Calculated properties

Formula	Theory	Remark	Result
ZrRh₃ (111)/TaSi₂ (0001)	r2SCAN+rVV10	-	ideal work of separation (W_sep) 5.22 J m⁻²; shortest interatomic distance across the interface 2.40 Å; contact potential difference Φ(film) − Φ(substrate) 0.23 eV
LaRh (010)/Ba₂BiSbO₆ (112̄0)	r2SCAN+rVV10	this method failed a lab check: work of separation	ideal work of separation (W_sep) 1.87 J m⁻²
Mo (110)/Yb₃Si₅ (101̄0)	r2SCAN+rVV10	-	ideal work of separation (W_sep) 3.83 J m⁻²; shortest interatomic distance across the interface 2.45 Å
CuPd (110)–In₂O₃ (110) (bixbyite type) interface	r2SCAN+rVV10	this method failed a lab check: a work of adhesion's change between two substrates	separation work 1.66 J m⁻²; work of adhesion (lesser of the work of separation and twice the metal surface energy) 1.66 J m⁻²; wetting angle 99 deg